compound	case	functional	remark	core-level Hf 4f7/2 binding energy (from the vacuum level of the adsorbate-free surface, calibrated to one measured line) [eV]
fluorinated monoclinic HfO2(-111), with 18.3 F per nm²	surface Hf atom (bonded to 4 F and 4 O; 2.3 Å below the adsorbate-free surface's top heavy atom) beside intact adsorbed H2O2, coverage 0.76 per nm²	PBEsol ΔSCF on r²SCAN+rVV10 geometries	its lab check passed, but had no case like this; the surface is metastable, as it has a lower form; its calibration, in a metal, may not carry over; a bond of the surface opens; less sure for a transition metal in a compound	24.35